ordered In0.5Ga0.5Se, nanosheet
functional: r2SCAN
remark: doubtful
E_vac − E_CBM: 4.31 eV

Sn4S5Se3, sheet, +1.2% biaxial strain in its plane
functional: r2SCAN
remark: doubtful
E_vac − E_CBM: 5.19 eV

As4P3Br3, nanosheet, +1.2% uniaxial strain along the shortest lattice vector
functional: PBEsol
remark: doubtful
E_vac − E_CBM: 4.67 eV

MoSSe, nanosheet
functional: PBEsol
remark: doubtful
E_vac − E_CBM: 4.50 eV

manganese phosphorus trisulfide, nanosheet, at the lattice parameters of MnPSe3
functional: PBEsol
E_vac − E_CBM: 5.29 eV

ZrMo2O8, sheet, +3.2% uniaxial strain in its plane, at right angles to a shortest lattice vector
functional: PBEsol
E_vac − E_CBM: 5.55 eV

BiInTe3, nanosheet
functional: RPBE+D3
remark: doubtful
E_vac − E_CBM: 4.58 eV

LaOBiS2, nanosheet
functional: HSE06@PBE
E_vac − E_CBM: 4.22 eV

ordered PbS0.5Se0.5, nanosheet
functional: WC
remark: doubtful
E_vac − E_CBM: 3.12 eV

GaHO2, nanosheet, at the lattice parameters of AuHO2
functional: PW91
E_vac − E_CBM: 4.09 eV

MoS2, sheet, +1.5% uniaxial strain along a shortest lattice vector
functional: revPBE
remark: doubtful: the k-points may have missed a band edge, or a crossing of bands
E_vac − E_CBM: 4.34 eV

BN, sheet, +1% biaxial strain in its plane
functional: r2SCAN
E_vac − E_CBM: 0.81 eV

hafnium disulfide, nanosheet
functional: r2SCAN
E_vac − E_CBM: 5.03 eV

ordered GeS1.5Se0.5, nanosheet
functional: rSCAN
remark: doubtful
E_vac − E_CBM: 5.70 eV

ordered W0.5Mo0.5Se2, nanosheet, at the lattice parameters of WMoS4
functional: PBEsol
E_vac − E_CBM: 3.75 eV

ordered VS1.5Se0.5, nanosheet, biaxially strained in plane by +1%
functional: r2SCAN
remark: doubtful
E_vac − E_CBM: 5.49 eV

NiSnO2Cl2, nanosheet
functional: rSCAN
remark: doubtful
E_vac − E_CBM: 4.15 eV

ordered W0.5Mo0.5S2, nanosheet
functional: PBEsol
E_vac − E_CBM: 5.65 eV

GeSb2Se4, nanosheet, uniaxially strained in-plane by -2%, normal to a shortest lattice vector
functional: LDA
remark: doubtful
E_vac − E_CBM: 4.69 eV

As2Se3, sheet
functional: LDA
E_vac − E_CBM: 4.05 eV

chromium(III) chloride, nanosheet
functional: r2SCAN
E_vac − E_CBM: 4.92 eV

SnPtSe4, nanosheet
functional: LDA
E_vac − E_CBM: 4.88 eV

Ge2SiP3, sheet, +4.5% biaxial strain in its plane
functional: PBE+D3(BJ)
E_vac − E_CBM: 4.39 eV

cadmium bromide, nanosheet, at the lattice parameters of HgBr2
functional: HSE06@PBE
E_vac − E_CBM: 3.77 eV